Calculated properties

compound  symmetry  theory  result  measured
monoclinic AsCu3S3Se  Cm  HSE06 hybrid DFT  calculated direct band gap 1.01 eV; volumetric mass density 4.76 g/cc; energy above the lowest-energy combination of other phases 6 meV atom⁻¹  -
monoclinic CaSc2Te4  P2/m  HSE06 hybrid DFT  calculated direct band gap 0.87 eV; calculated band gap in the presence of spin-orbit coupling 0.56 eV  -
monoclinic Cu2GeHgS2Te2  C2  r²SCAN+rVV10  calculated direct band gap 0.08 eV  -
monoclinic Cd2HgS3  Cc  HSE06 hybrid DFT  calculated direct band gap 1.52 eV; calculated band gap in the presence of spin-orbit coupling 1.51 eV  -
orthorhombic yttrium fluoroselenide  Cmcm  HSE06 hybrid DFT  calculated direct band gap 3.83 eV; calculated band gap in the presence of spin-orbit coupling 3.32 eV  -
hexagonal LiPSr  P63/mmc  HSE06 hybrid DFT  calculated direct band gap 2.17 eV; calculated band gap in the presence of spin-orbit coupling 2.05 eV; volumetric mass density 3.15 g/cc; energy above the lowest-energy combination of other phases -65 meV atom⁻¹  -
SrY2S4  Pnma  HSE06 hybrid DFT  calculated direct band gap 2.76 eV; calculated band gap in the presence of spin-orbit coupling 2.75 eV  band gap = 3.1 eV (orthorhombic)
trigonal AlGeSe3  P-31m  HSE06 hybrid DFT  calculated direct band gap 2.52 eV  -